{"compound": "strontium calcium selenide (SrCa2Se3)", "space_group": "#164", "method": "LDA", "lowest optical phonon at the zone centre (negative if imaginary) [cm⁻¹]": 90.93}
{"compound": "half-Heusler HfPtGe", "space_group": "#216", "method": "GGA-PBEsol", "lowest optical phonon at the zone centre (negative if imaginary) [cm⁻¹]": 173.0, "mean electronic relative permittivity": 16.85, "mean lattice thermal conductivity at 300 K [W/(m K)]": 18.60, "mean lattice thermal conductivity at 300 K with a single isotope of each element [W/(m K)]": 19.15, "long-wavelength refractive index (mean over directions)": 4.105, "birefringence (extraordinary less ordinary index)": 0.000}
{"compound": "HfSnPtSe6", "space_group": "R3", "system": "+2.4% biaxial strain in the (0001) plane, other dimensions held", "method": "PET-OMat-S+D3(BJ) (machine-learned potential)", "lowest optical phonon at the zone centre (negative if imaginary) [cm⁻¹]": 41.62}
{"compound": "SrCa2NP", "space_group": "#123", "method": "PET-OMAD-S+D3(BJ) (machine-learned potential)", "lowest optical phonon at the zone centre (negative if imaginary) [cm⁻¹]": -52.44}
{"compound": "FrLuS2", "space_group": "P63/mmc", "system": "on the lattice of FrLuSe2", "method": "r²SCAN", "lowest optical phonon at the zone centre (negative if imaginary) [cm⁻¹]": 25.79, "mean electronic relative permittivity": 4.593, "long-wavelength refractive index (mean over directions)": 2.143, "birefringence (extraordinary less ordinary index)": -0.087}
{"compound": "strontium calcium zirconium nitride (SrCaZr2N4)", "space_group": "#99", "method": "HSE06", "lowest optical phonon at the zone centre (negative if imaginary) [cm⁻¹]": -75.15}
{"compound": "Ge11C", "space_group": "#156", "method": "GGA-PBEsol", "lowest optical phonon at the zone centre (negative if imaginary) [cm⁻¹]": 39.65}
{"compound": "BiTeF", "space_group": "P63mc", "system": "+1% biaxial strain in the (0001) plane", "method": "PET-MAD-S 1.6 (machine-learned potential)", "lowest optical phonon at the zone centre (negative if imaginary) [cm⁻¹]": 12.44}
{"compound": "InSbV2O8", "space_group": "P2", "method": "r²SCAN", "lowest optical phonon at the zone centre (negative if imaginary) [cm⁻¹]": 10.25}
{"compound": "SnPb4Se2Te3", "space_group": "#160", "method": "GGA-PBEsol", "lowest optical phonon at the zone centre (negative if imaginary) [cm⁻¹]": 31.98}
{"compound": "titanium hafnium antimonide (TiHfSb)", "space_group": "#139", "system": "keeping the TiTaSb lattice", "method": "HSE06", "lowest optical phonon at the zone centre (negative if imaginary) [cm⁻¹]": 87.63}
{"compound": "cesium rubidium lithium sulfide (CsRbLi2S2)", "space_group": "#99", "method": "SG4", "lowest optical phonon at the zone centre (negative if imaginary) [cm⁻¹]": 66.07, "mean electronic relative permittivity": 4.117, "long-wavelength refractive index (mean over directions)": 2.029, "birefringence (extraordinary less ordinary index)": -0.051}
{"compound": "hexagonal zirconium(II) oxide", "system": "+0.8% axial strain in the [1-100] direction", "method": "r²SCAN", "lowest optical phonon at the zone centre (negative if imaginary) [cm⁻¹]": 189.7}
{"compound": "tungsten iron silicide (WFe3Si2)", "space_group": "#123", "system": "-0.75% axial strain in the [100] direction", "method": "HSE06", "lowest optical phonon at the zone centre (negative if imaginary) [cm⁻¹]": 131.9}
{"compound": "cadmium platinum hydride (CdPtH6)", "space_group": "#148", "method": "WC", "lowest optical phonon at the zone centre (negative if imaginary) [cm⁻¹]": 19.30}
{"compound": "PbSi2CGe2", "space_group": "#156", "system": "(11-20) biaxial strain, ε∥ = +3%, ε⊥ = 0", "method": "GGA-PBEsol", "lowest optical phonon at the zone centre (negative if imaginary) [cm⁻¹]": 57.89}